Computed values

Calculations on Ag16Ge7RuO24 (P1) with HSE06 yield a density of 6.37 g/cm^3 and a formation energy with respect to competing phases of 53 meV per atom.
Calculations on Ba₄AgAuO₆ (Cmcm) with r2SCAN yield a density of 7.17 g/cm^3, a formation energy with respect to competing phases of -19 meV per atom and an E_coh per atom of 4.72 eV/atom.
With r2SCAN, we obtain for GeSi₁₅F₆₄ (P4̄3m) a density of 2.30 g/cm^3, a formation energy with respect to competing phases of 0 meV per atom and an E_coh per atom of 4.92 eV/atom.
Calculations on SrNi₂As₂ (I4/mmm) with r²SCAN+rVV10 yield a density of 6.60 g/cm^3, a formation energy with respect to competing phases of -8 meV per atom, an E_coh per atom of 4.32 eV/atom and a total DOS at the Fermi energy of 0.63 per eV per atom.